AM05 gives the neutral F interstitial in BSiPN4 [R3, #146] (cell size N_atoms = 49) a calculated widest band gap in the vicinity of the Fermi level of 4.108 eV and a calculated electronic gap between occupied and empty levels of 0.000 eV.

DFT (LDA) gives the neutral O vacancy (next to 2 Ti and 1 Zr) in Ti2ZrGeO8 [C222, #21] (cell size N_atoms = 72) a calculated widest band gap in the vicinity of the Fermi level of 2.307 eV and a calculated electronic gap between occupied and empty levels of 0.102 eV.